DFT (r2SCAN) gives Au1 C2 Nb4 Si1 (space group P-6m2) a density of states within about 0.4 eV of the Fermi level of 0.465 states/eV per atom. DFT (LDA) gives an Ir-for-Al substitution (site 2 of 3) in Al5 Mo1 (space group P6$_{3}$22) (1 in 40) a density of states within about 0.4 eV of the Fermi level of 0.289 states/eV per atom. hybrid DFT (HSE06) gives neutral B at an interstitial site in Ca1 Ga2 Ge1 Pd1 (space group I4mm) (25-atom cell) a density of states within about 0.4 eV of the Fermi level of 0.196 states/eV per atom. HSEsol gives Hf1 Pd6 Zn5 (space group Cmmm) a density of states within about 0.4 eV of the Fermi level of 0.235 states/eV per atom. mBEEF predicts that neutral antisite Sc on the Zn sublattice in Sc2 Sn1 Zn2 (space group P4/mbm) (30-atom cell) has a density of states within about 0.4 eV of the Fermi level of 0.539 states/eV per atom. rSCAN predicts that C1 N6 Nb5 V2 (space group P3m1) has a density of states within about 0.4 eV of the Fermi level of 0.300 states/eV per atom. r²SCAN+SOC gives a neutral Pd vacancy defect (site 3 of 5) in In1 Mg1 Pd14 (space group P4/mmm) (32-atom cell) a density of states within about 0.4 eV of the Fermi level of 1.118 states/eV per atom. hybrid DFT (HSE06) gives a Mn-for-Ni substitution in In1 Ni2 O4 (space group I4$_{1}$/amd) (1 in 8) (remark: doubtful: the cells may be in different spin or electronic states, so their differences needn't come from the stated change) a density of states within about 0.4 eV of the Fermi level of 0.002 states/eV per atom. r²SCAN+SOC gives a Sb-for-vanadium substitution (12-fold site) in B2 V3 (space group P4/mbm) (1 in 18) a density of states within about 0.4 eV of the Fermi level of 0.360 states/eV per atom. r²SCAN+SOC gives Ni2 Si2 Zr1 (space group I4/mmm) a density of states within about 0.4 eV of the Fermi level of 0.583 states/eV per atom. r²SCAN+rVV10 gives a neutral Ni vacancy defect (site 1 of 2) in Hf1 Ni6 Ta1 (space group P-6m2) (24-atom cell) a density of states within about 0.4 eV of the Fermi level of 0.442 states/eV per atom. DFT (PBEsol) predicts that a neutral Cu vacancy in FeB-type YCu (space group Pnma) (32-atom cell) has a density of states within about 0.4 eV of the Fermi level of 0.816 states/eV per atom. hybrid DFT (HSE06) predicts that a neutral vanadium vacancy defect (site 2 of 2) in Mn1 O8 V3 (space group C2) (24-atom cell) (remark: not the ground state) has a density of states within about 0.4 eV of the Fermi level of 0.062 states/eV per atom, a spin polarisation near the Fermi level of 76.79 %, a net spin moment of the cell of 7 μB and a largest spin moment on one atom of 2.475 μB. TM gives a Ge-for-In substitution (site 2 of 3) in As1 B3 In3 P5 (space group P3m1) (1 in 9) a density of states within about 0.4 eV of the Fermi level of 0.203 states/eV per atom. r²SCAN+SOC gives neutral antisite Al on the Ti sublattice (next to 8 Al, 1 Ta and 3 Ti) in Al6 Ta1 Ti5 (space group Cmmm) (36-atom cell) a density of states within about 0.4 eV of the Fermi level of 0.671 states/eV per atom. DFT (r2SCAN) predicts that a neutral N interstitial in Ca1 N1 Sn1 Y2 (space group P4/mmm) (30-atom cell) has a density of states within about 0.4 eV of the Fermi level of 0.350 states/eV per atom.